triclinic InGaTe₃ (P1), neutral gallium on the indium site (Ga_In), simulation box of 30 atoms by r²SCAN => mean outward shift of the defect site's first shell of neighbours -0.160 Å, largest shift of a host atom 0.207 Å
rhombohedral K₅AuBi₂ (R3̄m), neutral potassium vacancy (V_K) (next to 6 Bi and 8 K), simulation box of 32 atoms by r²SCAN => mean outward shift of the defect site's first shell of neighbours -0.068 Å, largest shift of a host atom 0.210 Å
monoclinic Hf₆Zr₂C₃N₅ (Cm), neutral nitrogen vacancy (V_N) (site 1 of 5), simulation box of 48 atoms by r²SCAN => mean outward shift of the defect site's first shell of neighbours 0.060 Å, largest shift of a host atom 0.065 Å
hexagonal ZnMoN₂ (P6₃mc), neutral molybdenum vacancy (V_Mo), simulation box of 32 atoms by r²SCAN => mean outward shift of the defect site's first shell of neighbours 0.098 Å, largest shift of a host atom 0.446 Å
monoclinic Sc₂In₃GaN₆ (C2/m), neutral gallium on the scandium site (Ga_Sc), simulation box of 36 atoms by r²SCAN => mean outward shift of the defect site's first shell of neighbours -0.059 Å
orthorhombic Sc₅Co₂As (Fmmm), neutral cobalt vacancy (V_Co), simulation box of 32 atoms by r²SCAN => mean outward shift of the defect site's first shell of neighbours -0.089 Å, largest shift of a host atom 1.126 Å
triclinic Ge₁₅C (P1), neutral germanium vacancy (V_Ge) (site 3 of 15), simulation box of 32 atoms by r²SCAN => mean outward shift of the defect site's first shell of neighbours -0.274 Å, largest shift of a host atom 0.454 Å
tetragonal PrBi₂O₄I (P4/mmm), neutral bismuth on the iodine site (Bi_I), simulation box of 32 atoms by PBEsol => mean outward shift of the defect site's first shell of neighbours -0.006 Å, largest shift of a host atom 0.108 Å
tetragonal La₃TiPd₁₂ (P4/mmm), neutral lanthanum vacancy (V_La) (site 2 of 2), simulation box of 32 atoms by r²SCAN => mean outward shift of the defect site's first shell of neighbours -0.084 Å, largest shift of a host atom 0.196 Å
ScHfPt4In2 (P-6m2), neutral Hf vacancy, 32-atom cell by r²SCAN => mean outward shift of the defect site's first shell of neighbours 0.096 Å, largest shift of a host atom 0.194 Å
MgHg4Te5 (R3m), neutral Mg vacancy, 40-atom cell by r²SCAN => mean outward shift of the defect site's first shell of neighbours -0.205 Å, largest shift of a host atom 0.345 Å
Sb4Se3 (R-3m), neutral Sb vacancy (3-fold site), 28-atom cell by r2SCAN+D3(BJ) => mean outward shift of the defect site's first shell of neighbours -0.243 Å, largest shift of a host atom 0.248 Å
Na2CS3 (C2/c), neutral S-on-C antisite, 36-atom cell by r²SCAN => mean outward shift of the defect site's first shell of neighbours 0.196 Å, largest shift of a host atom 0.370 Å
monoclinic Y₃Sc₄AlN₈ (P2), neutral scandium vacancy (V_Sc) (site 1 of 4), simulation box of 32 atoms by r²SCAN => mean outward shift of the defect site's first shell of neighbours 0.144 Å, largest shift of a host atom 0.197 Å
monoclinic Pb₆S₄SeTe (Cm), neutral sulfur vacancy (V_S) (site 2 of 4), simulation box of 36 atoms by r2SCAN+rVV10 => mean outward shift of the defect site's first shell of neighbours -0.130 Å, largest shift of a host atom 0.410 Å
tetragonal Mg₅CuZn₄ (P4/mmm), neutral zinc on the magnesium site (Zn_Mg) (site 3 of 3), simulation box of 40 atoms by r²SCAN => mean outward shift of the defect site's first shell of neighbours -0.088 Å, largest shift of a host atom 0.332 Å
orthorhombic Ti₆InBi (Amm2), neutral titanium vacancy (V_Ti) (site 4 of 4), simulation box of 32 atoms by r²SCAN => mean outward shift of the defect site's first shell of neighbours -0.016 Å, largest shift of a host atom 0.168 Å
trigonal Ac₂O₃ (actinium(III) oxide) (P3̄m1), neutral oxygen vacancy (V_O) (4-fold site), simulation box of 30 atoms by r²SCAN => mean outward shift of the defect site's first shell of neighbours 0.064 Å, largest shift of a host atom 0.096 Å
hexagonal SrPd₃Au₂ (P6/mmm), neutral strontium vacancy (V_Sr), simulation box of 36 atoms by r²SCAN => mean outward shift of the defect site's first shell of neighbours -0.045 Å, largest shift of a host atom 0.227 Å
tetragonal Y₂CuNi₃Ge₄ (P4̄m2), neutral germanium vacancy (V_Ge) (site 1 of 3), simulation box of 30 atoms by r²SCAN => mean outward shift of the defect site's first shell of neighbours -0.097 Å, largest shift of a host atom 0.097 Å
rhombohedral Al₃B₂N₅ (R3m), neutral nitrogen vacancy (V_N) (site 2 of 5), simulation box of 40 atoms by r²SCAN => mean outward shift of the defect site's first shell of neighbours 0.072 Å, largest shift of a host atom 0.315 Å
Ga4NP2As (P3m1), neutral As vacancy, 32-atom cell by r²SCAN => mean outward shift of the defect site's first shell of neighbours -0.089 Å, largest shift of a host atom 0.340 Å
rhombohedral Ca₃La₂ (R3̄m), neutral lanthanum on the calcium site (La_Ca) (next to 12 Ca), simulation box of 35 atoms by r²SCAN => mean outward shift of the defect site's first shell of neighbours -0.009 Å, largest shift of a host atom 0.013 Å
orthorhombic InGaAs₂ (Pmc2₁), neutral arsenic on the gallium site (As_Ga), simulation box of 32 atoms by r²SCAN => mean outward shift of the defect site's first shell of neighbours 0.132 Å, largest shift of a host atom 0.196 Å
monoclinic Ge₆Si₅C (Pm), neutral silicon vacancy (V_Si) (site 1 of 5), simulation box of 72 atoms by r²SCAN (remark: doubtful: a label or description may not fit the structure that was computed) => mean outward shift of the defect site's first shell of neighbours -0.484 Å
orthorhombic PtAu₄Ag (Cmc2₁), neutral silver on the platinum site (Ag_Pt), simulation box of 36 atoms by r²SCAN => mean outward shift of the defect site's first shell of neighbours 0.011 Å, largest shift of a host atom 0.021 Å
V2MnBr6 (C2/m), neutral Br vacancy (next to 3 V), 27-atom cell by r2SCAN+rVV10 (remark: not the ground state) => mean outward shift of the defect site's first shell of neighbours -0.027 Å, largest shift of a host atom 0.091 Å
Tl2Cr2PbO8 (R-3m), neutral Cr-on-Tl antisite, 26-atom cell by r²SCAN => mean outward shift of the defect site's first shell of neighbours 0.015 Å, largest shift of a host atom 0.613 Å
Fe4IrCoSi2 (P-4m2), neutral Ir vacancy, 32-atom cell by r²SCAN (remark: doubtful: the result may have an error that comes from the set-up or the analysis) => mean outward shift of the defect site's first shell of neighbours -0.081 Å
tetragonal Mg₂NbRh₄In (P4/mmm), neutral niobium vacancy (V_Nb), simulation box of 32 atoms by r²SCAN => mean outward shift of the defect site's first shell of neighbours 0.067 Å, largest shift of a host atom 0.097 Å
InGaN2 (Amm2), neutral In-on-Ga antisite (site 1 of 2), 32-atom cell by HSE06 => mean outward shift of the defect site's first shell of neighbours 0.145 Å, largest shift of a host atom 0.166 Å
hexagonal Ti₅Sn₄ (P6₃/mcm), neutral titanium vacancy (V_Ti) (7-fold site), simulation box of 36 atoms by r²SCAN => mean outward shift of the defect site's first shell of neighbours -0.103 Å, largest shift of a host atom 0.240 Å